Calculated properties

* Ru(0001)/a-SiO<sub>2</sub>/Ru(0001) MIM structure with 1.1 added oxygen atoms per nm², added Al atom (bonded to 1 O at 1.88 Å and 8 Ru at 2.68 to 2.86 Å; in the electrode's outer plane) at Al on Ru's site (in the electrode's outer plane) in a stack: PBEsol ΔSCF on r²SCAN geometries (remark: atoms' shifts narrowly missed their lab check; one small model of the interface; the oxide's binding energies are probably too high) Al 2p XPS peak position in binding energy (E<sub>F</sub> = 0, calibrated to one measured peak) 73.29 eV